optB86b-vdW on r2SCAN geometries run on MoP (space group P-6m2), Ti on Mo's site, rich limits set by the pure elements or spontaneous vacancies, ignoring other compounds (remark: not checked against measurements) finished: solution energy (Mo-rich, Ti from bulk Ti) = -0.98 eV, solution energy (P-rich, Ti from bulk Ti) = -2.35 eV
RPBE on r2SCAN geometries run on niobium diboride (space group #191), Re_Nb (remark: not checked against measurements) finished: solution energy (against bulk Re and bulk Nb) = 2.85 eV
RPBE on r2SCAN geometries run on trimolybdenum silicide (space group #223), Au_Si, rich limits from the elemental reference phases or the onset of spontaneous vacancy formation, neglecting secondary compound phases (remark: not checked against measurements) finished: solution energy (Mo-rich, Au from bulk Au) = 0.67 eV, solution energy (Si-rich, Au from bulk Au) = 1.89 eV
RPBE on r2SCAN geometries run on HfC (space group Fm-3m), Ge on C's site, rich limits set by the pure elements or spontaneous vacancies, ignoring other compounds (remark: not checked against measurements) finished: solution energy (Hf-rich, Ge from bulk Ge) = 2.26 eV, solution energy (C-rich, Ge from bulk Ge) = 3.38 eV
r2SCAN meta-GGA run on ScAl (space group Pm-3m), Bi on Al's site (remark: not checked against measurements) finished: solution energy (against bulk Bi and bulk Al) = 1.13 eV
PBEsol on r2SCAN geometries run on trinickel silicide (space group #221), Na_Si (remark: not checked against measurements) finished: solution energy (against bulk Na and bulk Si) = 4.46 eV
r2SCAN meta-GGA run on tantalum(III) nitride (space group #189), Brᵢ, energetically most favorable site, Br from gaseous Br₂ dislodges N and takes its place, 5 Ta and 4 N around Br, host N moved off regular sites (remark: not checked against measurements; the small cell strains the interstitial, raising its energy) finished: solution energy (without zero-point energy) = 9.09 eV, solution energy (with zero-point energy) = 9.13 eV
PBEsol on rescaled r2SCAN geometries run on titanium disilicide (space group #70), iodine trapped by the titanium vacancy, I with 4 Ti and 10 Si neighbors, one Si leaving its site to form the antisite Si_Ti, incl. vacancy formation, μ_I from I2(g), μ_Ti from pure Ti (remark: not checked against measurements) finished: solution energy (without zero-point energy) = 5.82 eV, solution energy (with zero-point energy from r2SCAN) = 5.84 eV
r2SCAN meta-GGA run on zirconium (space group #194), B–vacancy complex, B coordinated by 6 Zr, vacancy formation energy included, B from B₂H₆ releasing H₂ (remark: not checked against measurements; a site further from the vacancy may bind it more) finished: solution energy (without zero-point energy) = 1.82 eV, solution energy (with zero-point energy) = 1.48 eV
PBEsol on r2SCAN geometries run on NiSi2 (space group Fm-3m), Na on Si's site, rich limits set by the pure elements or spontaneous vacancies, ignoring other compounds (remark: not checked against measurements) finished: solution energy (Ni-rich, Na from bulk Na) = 0.66 eV, solution energy (Si-rich, Na from bulk Na) = 1.34 eV
r2SCAN meta-GGA run on Nb4N3 (space group I4/mmm), Au on N's site, the lowest of the inequivalent sites (remark: not checked against measurements) finished: solution energy (against bulk Au and N2) = 7.94 eV
r2SCAN meta-GGA run on TiSi (space group Pnma), La on Si's site (remark: not checked against measurements) finished: solution energy (against bulk La and bulk Si) = 5.18 eV
PBEsol on r2SCAN geometries run on single interstitial Mo atom in a-Ru₄₆W₂₈N₂₆, starting positions at the largest voids, after relaxation, mean over sites (remark: not checked against measurements; a learned potential made the glass; an estimate, as the glass settled further at some sites) finished: solution energy (against bulk Mo) = 0.06 eV
RPBE on r2SCAN geometries run on Mo3Al (space group Pm-3n), Ge on Mo's site (remark: not checked against measurements) finished: solution energy (against bulk Ge and bulk Mo) = 1.56 eV
PBEsol on rescaled r2SCAN geometries run on iridium(IV) oxide (space group #136), sulfur trapped by the iridium vacancy, Ir vacancy creation plus S insertion beside 3 O, chemical potentials set by S₂ gas and pure iridium (remark: not checked against measurements) finished: solution energy (without zero-point energy) = 1.65 eV, solution energy (with zero-point energy from r2SCAN) = 1.71 eV
r2SCAN+rVV10 on rescaled r2SCAN geometries run on vanadium disilicide (space group #180), helium trapped by the silicon vacancy, He in a Si vacancy surrounded by 7 Si and 5 V, vacancy creation included, He supplied as gas, removed Si to pure Si (remark: not checked against measurements) finished: solution energy (without zero-point energy) = 4.32 eV, solution energy (with zero-point energy from r2SCAN) = 4.41 eV